Computed values

1. Au₅AgAl in P4/mmm, no. 123: DFT-PBEsol calculated bandgap 0.00 eV
2. Al₂Se₂Te in I4₁md, no. 109, -1.5% [100] uniaxial strain: hybrid DFT (HSE06) calculated minimum direct band gap 3.409 eV
3. InGaNBi in Pm, no. 6: DFT-PBEsol average distance from the Bi site to its 4 nearest neighbors 3.161 Å
4. Ba₂In₂O₅ (barium indate) in P4/mmm, no. 123: DFT-PBEsol (remark: doubtful: the gap is so narrow that the bands may be inverted) hole conductivity effective mass (directional harmonic mean) 0.748 m_0
5. Zr₃Mn₃Co₃SiGe₂ in Imm2, no. 44: DFT (r2SCAN) mean atomic volume 13.3 A^3/atom
6. LiHg₂AlSe₄ in I4̄, no. 82, biaxially strained by +1% in the (110) plane: DFT (r2SCAN) (remark: doubtful) static k value 14.5
7. ordered SrZnGe₀.₅Sn₀.₅ in P6̄m2, no. 187: DFT-PBEsol speed of sound (longitudinal, polycrystalline) 4.053 km s⁻¹, polycrystalline shear wave velocity 2.438 km s⁻¹, θ_D from the mean sound velocity 272.6 K
8. PtCu3 in Pm-3m, +2.4% biaxial strain in the (001) plane, other dimensions held: SevenNet-0 (machine-learned potential) strain energy per atom 14.09 meV per atom, average in-plane stress (tensile positive) 6.806 GPa